Simulation summary

[TPSS] bcc Na: average DOS within approximately ±0.2 eV of the Fermi level = 0.468 states/eV per atom, mean Fermi velocity ⟨v_F⟩ = 10.67 10⁵ m/s
[PBE] Nb3TaCB3 (R3m): average DOS within approximately ±0.2 eV of the Fermi level = 0.288 states/eV per atom
[PBE] SnCa (Cmcm), uniaxial [001] strain of +2%, laterally clamped: average DOS within approximately ±0.2 eV of the Fermi level = 0.511 states/eV per atom, ΔE vs. the undeformed cell = 2.229 meV/atom, uniaxial stress (tension positive) = 1.321 GPa
[PBE] MoWV2Nb2 (C2/m): average DOS within approximately ±0.2 eV of the Fermi level = 0.500 states/eV per atom, polycrystalline shear modulus in the Voigt-Reuss-Hill approximation = 77.47 GPa, Hill-averaged Young's modulus = 207.1 GPa
[r2SCAN] ZrTi2PbO6 (I-42m): average DOS within approximately ±0.2 eV of the Fermi level = 0.362 states/eV per atom, degree of spin polarisation around E_F = 87.36 %, largest local spin magnetic moment μ_spin = 0.668 μB
[LDA] MoVN2 (P-3m1): average DOS within approximately ±0.2 eV of the Fermi level = 0.454 states/eV per atom, mean Fermi velocity ⟨v_F⟩ = 5.113 10⁵ m/s
[LAK] α-SnO (P4/nmm), -2.4% biaxial strain in the (001) plane: average DOS within approximately ±0.2 eV of the Fermi level = 0.049 states/eV per atom
[PBEsol] MnFeCo2Ni4 (C2/m), -2.4% uniaxial strain along [001]: average DOS within approximately ±0.2 eV of the Fermi level = 1.056 states/eV per atom, degree of spin polarisation around E_F = -12.07 %, largest local spin magnetic moment μ_spin = 2.754 μB, ΔE vs. the undeformed cell = 5.721 meV/atom, uniaxial stress (tension positive) = -7.662 GPa
[PBE] InAlO3 (Pm-3m): average DOS within approximately ±0.2 eV of the Fermi level = 0.224 states/eV per atom
[PW91] OsZrSr2O6 (P4/mmm): average DOS within approximately ±0.2 eV of the Fermi level = 0.331 states/eV per atom, degree of spin polarisation around E_F = 1.09 %, largest local spin magnetic moment μ_spin = 0.058 μB
[PBE] CoNi5Si2Ge (Amm2), using the Pd5CoSi2Ge cell parameters: average DOS within approximately ±0.2 eV of the Fermi level = 0.684 states/eV per atom
[revTPSS] AlRuNbTi (F-43m), at 10 GPa: average DOS within approximately ±0.2 eV of the Fermi level = 1.158 states/eV per atom, mean Fermi velocity ⟨v_F⟩ = 2.671 10⁵ m/s
[PBE] Ni2Si (I4/mmm), using the Pt2Si cell parameters: average DOS within approximately ±0.2 eV of the Fermi level = 0.652 states/eV per atom, mean Fermi velocity ⟨v_F⟩ = 4.707 10⁵ m/s, largest local spin magnetic moment μ_spin = 0.000 μB
[PBEsol] Pb4C3Ge (Cm): average DOS within approximately ±0.2 eV of the Fermi level = 0.357 states/eV per atom
[LDA] PbSi3 (R3m): average DOS within approximately ±0.2 eV of the Fermi level = 0.064 states/eV per atom
[PBEsol] TiMoN (I41md), +2.4% uniaxial strain along [100]: average DOS within approximately ±0.2 eV of the Fermi level = 0.786 states/eV per atom, ΔE vs. the undeformed cell = 7.404 meV/atom, uniaxial stress (tension positive) = 8.457 GPa